Crystal, System, Theory, Remark, "EB(O 1s) (adsorbate-free surface E_vac = 0, calibrated to one experimental line) [eV]", O 1s binding energy shift relative to the substrate peak [eV]
bare (-111) surface of monoclinic HfO2, "surface O atom (bonded to 2 Hf, and to Si of the adsorbate; 0.1 Å above the adsorbate-free surface's top heavy atom) beside the adsorbed product of the step SiH(NMe2)3 → SiH(NMe2)2* + NMe2*, coverage 0.76 per nm²", PBEsol ΔSCF on r2SCAN+rVV10 geometries, "its lab check passed, but had no case like this; the product may have lower forms", 536.72, 1.07